Simulation summary

Formula & Space group & Functional & Result \\
\hline
tetragonal La₂Au₃AlSn₄ & P4̄m2 & HSE06 & density of states N(E) averaged over approximately EF ± 0.2 eV 0.205 states/eV per atom \\
trigonal TiCo₂PtSi₅ & P3m1 & LDA & calculated energy gap 0.00 eV \\